Computed values

1. ZrMoO5 (P21/c): r2SCAN+rVV10 E_f -2.8 eV per atom